Computed values

- SbVS$_4$ (space group P$\bar{6}$m2), fixed SbNbS$_4$ cell: rVV10 average nearest-neighbor distance 2.579 Å, average V-site bond length (6 nearest neighbors) 2.478 Å
- Fe$_2$Pt$_2$Cu$_3$ (space group I4/mmm): PBEsol (remark: doubtful: it includes the strain energy of another functional's geometry) formation energy from the elements -0.07 eV/atom
- nickel tungsten oxide (NiWO$_4$) (space group P2/c): HSEsol total magnetic moment per atom 0.33 μ_B/atom
- GeTi$_2$O$_6$ (space group C2): SevenNet-l3i5 (machine-learned potential) bulk modulus K 15 GPa
- PtAs$_2$O$_6$ (space group P$\bar{3}$1m): PBEsol (remark: without LO-TO splitting) top zone-centre optical mode 569 1/cm
- Zr2GeSiO8 (space group I-4), +1.5% biaxial strain in the (110) plane: PBEsol cell volume per atom 10.3 Å³ per atom
- Ge$_5$HfN$_8$ (space group I$\bar{4}$): PBE0 calculated E$_g$ 3.19 eV
- W7Mo (space group P-4m2): PBEsol formation energy from the elements 0.09 eV/atom
- InTaO2 (space group R-3m), at 5 GPa: PBEsol length of lattice vector a 2.936 Å, c 21.75 Å, crystallographic density D$_x$ 10.06 g/cm3, average nearest-neighbor distance 2.308 Å, shortest In–X distance (X in the first shell) 2.919 Å, first-shell In bond distance (max.) 2.936 Å
- Li$_7$BiO$_6$ (space group R3): PBEsol G$_{Hill}$ 51.35 GPa, Hill-averaged Young's modulus 127.8 GPa, elastic modulus C$_{11}$ 143.6 GPa, elastic modulus C$_{12}$ 49.75 GPa, elastic modulus C$_{13}$ 53.52 GPa
- Fe$_2$RuNi (space group R$\bar{3}$m): PBEsol total magnetic moment per atom 1.19 μ_B/atom
- LaBiSc2O6 (space group P-3m1), on the lattice of LaYSc2O6: PBEsol0 calculated E$_g$ 3.01 eV
- Nb$_3$Ni$_3$GeSi$_2$ (space group P$\bar{6}$2m), pressure: 12 GPa: PW91 N(E) within ~0.2 eV of E$_F$ 0.780 states/eV per atom
- In$_2$Ga$_5$P$_7$ (space group R3m), (0001) in-plane biaxial strain of -1.5%: PBE length of lattice vector a 3.923 Å, c 69.00 Å, crystallographic density D$_x$ 4.308 g/cm3, average nearest-neighbor distance 2.396 Å, shortest Ga–X distance (X in the first shell) 2.369 Å, first-shell Ga bond distance (max.) 2.397 Å
- ZrCrN$_2$ (space group P4/mmm), (001) in-plane biaxial strain of +2.25%: PET-OMat-S (machine-learned potential) strain energy 13.90 meV per atom, mean in-plane stress (negative in compression) 8.436 GPa
- Al2Ga2NP3 (space group R3m), at 6 GPa: MACE-MPA-0 (machine-learned potential) cell volume per atom 17.5 Å³ per atom